Computed values

junction between GaN and AlGaN (56.25% Al) grown on GaN(0001) by HSE06 + spin-orbit coupling (remark: this method failed a lab check: barrier for holes) -> barrier height for holes going from GaN to Al0.5625Ga0.4375N 0.346 eV
cubic DyH2(111) on top of cubic SiGe(110) by r2SCAN+rVV10 -> minimum interfacial distance 2.73 Å, interfacial dipole shift -2.14 eV
Y5C2Te3 in P-6m2 by r2SCAN+rVV10 -> first-step mass gain due to Mg uptake 5.7 %
Ti2PtBe2 in P4/mbm by DFT-r2SCAN -> bulk modulus K 169 GPa
Ta8Ni7B6 (10-12) surface in P-6, NM calculation by DFT-r2SCAN -> γ_surf 2.41 J m-2
tetragonal Sn(100) on top of cubic CaO(100) by r2SCAN+rVV10 -> minimum interfacial distance 2.23 Å, interfacial dipole shift 1.61 eV
P63mc CdBr2(0001) [4H polytype] on Fm-3m K2Pt(111) by r2SCAN+rVV10 with HSE06 band edges -> barrier height for holes going from CdBr2 to K2Pt -3.67 eV, barrier height for electrons going from K2Pt to CdBr2 -1.61 eV
Ta3NiB5 in P-62m by DFT-r2SCAN -> crystallographic density Dx 12.31 g cm⁻³, cohesive energy Ec 7.32 eV per atom, total density of states (TDOS) at EF 0.117 per eV per atom
Ti5Si3/Ga2AsSb(110) by DFT-r2SCAN -> energy per unit interface area 0.911 J m-2
tetragonal Zr3GeO8(001) on top of orthorhombic GeAsSe(001) by r2SCAN+rVV10 -> work of interfacial separation 0.484 J m-2, minimum interfacial distance 3.04 Å, interfacial dipole shift 0.759 eV